Al₃AsP₂ (space group I4̄m2), +1% biaxial strain in the (001) plane | HSE | calculated direct gap E_g,dir: 2.582 eV | ΔE vs. the undeformed cell: 1.655 meV per atom | mean in-plane stress (negative in compression): 1.294 GPa
PoSe₄Te (space group C2) | LDA+SOC (remark: doubtful: it includes the strain energy of another functional's geometry) | E_form: 0.0 eV per atom